DFT-HSE06 gives an O vacancy in amorphous Ga-Sn-Zn oxide (Ga:Sn:Zn = 1:2:4) (mean over sites) (remark: a learned potential made the glass; probably too shallow; leaves out levels buried in the valence band, so may be too shallow; some of its traps are shallow in r2SCAN, and may ionise in a larger cell) a filled Kohn-Sham defect level relative to the conduction band minimum (charge 0) of -1.32 eV.